Computed values

## Ge at the (20-21)[1-210] symmetric tilt grain boundary in hcp Ru, substituting for Ru 1.3 Å from the boundary plane, one solute atom per 0.72 nm²
r²SCAN results
remark: this method missed its lab check
solute segregation energy, referenced to a substitutional site in bulk Ru (negative values favour segregation): -0.48 eV